Calculated properties

According to r2SCAN+rVV10, the (010) 180° DW in polar Pca21-phase ZrO2 (locally Pbca wall with reversed tetragonal pattern and polar layers in register, biaxial strain -1% across the polar axis) (remark: not checked against measurements) has a domain wall formation energy (DWE) of -41.7 mJ/m², an E_b for whole-wall migration by one step, oxygen staying within its cation tetrahedron of 441.8 mJ/m², an intrinsic coercive field for rigid wall motion at 0 K, with O atoms staying within their cation tetrahedra of 24 MV/cm, a change of P across the DW, with O remaining inside its cation tetrahedron of 114.3 μC/cm2 and a dilatation normal to the domain wall of -3 pm.
According to r2SCAN + Boltzmann transport with a constant mean free path, Hf5ZnSb3 (P63/mcm) (geometry optimized at the r²SCAN level) (remark: not checked against measurements) has a transverse orbital magnetoresistance Δρ/ρ at Bλ = 100 T nm (averaged over three axes) of 4.7 %, a transverse orbital magnetoresistance Δρ/ρ at Bλ = 1000 T nm (averaged over three axes) of 69 %, a longitudinal orbital magnetoresistance Δρ/ρ at Bℓ = 100 T nm, averaged over three axes of 2.4 % and a longitudinal orbital magnetoresistance Δρ/ρ at Bℓ = 1000 T nm, averaged over three axes of 27 %.